DFT results

Compound & Space group & Case & Theory & Calculated band gap [eV] \\
\hline
Mo₅V & No. 65 & - & r2SCAN+rVV10 & 0.00 \\
CdSSnTe & No. 123 & at 2 GPa & revTPSS & 0.00 \\
Hg₆S₅Se & No. 157 & - & EV93 & 0.00 \\
C₈NbSi₂Ti₄V & No. 6 & - & HSEsol & 0.00 \\